Calculated properties

r2SCAN run on Mg2ZrIn3 in Cmmm finished: B0 = 69 GPa
r2SCAN run on tetragonal TbMo2Al4 in No. 139 finished: B0 = 141 GPa
r2SCAN run on rhombohedral Hf2ZrC2 in No. 166 finished: B0 = 164 GPa
r2SCAN run on hexagonal GdInO3 in No. 194 finished: B0 = 156 GPa